[HISS] MnGaSi (manganese gallium silicide) (space group I4/mmm, No. 139), under biaxial strain of +1% in the (001) plane: atomic volume = 13.1 A^3/atom
[hybrid DFT (HSE06)] ZnGa2Se2 (zinc gallium selenide) (space group R-3m, No. 166) (remark: doubtful: it relaxed to a cell whose proportions differ from the given one's by over 8%): atomic volume = 28.5 A^3/atom
[LAK] La-Rh-Au compound La2RhAu (space group R3m, No. 160): atomic volume = 30.1 A^3/atom
[DFT (r2SCAN)] GaAlIn4P2As4 (space group Cm, No. 8), under biaxial strain of +1.5% in the (001) plane: atomic volume = 26.2 A^3/atom
[DFT (PBEsol)] ordered VMo0.75W0.25 (space group Fmmm, No. 69): atomic volume = 14.2 A^3/atom
[PET-MAD-S 1.6 (machine-learned potential)] BaSiO3 (space group R-3m, No. 166): atomic volume = 11.9 A^3/atom
[N12] AgPtAs (silver platinum arsenide) (space group F-43m, No. 216): atomic volume = 18.8 A^3/atom
[SevenNet-l3i5 (machine-learned potential)] Bi2Sn2Te4S (space group Cm, No. 8): atomic volume = 34.4 A^3/atom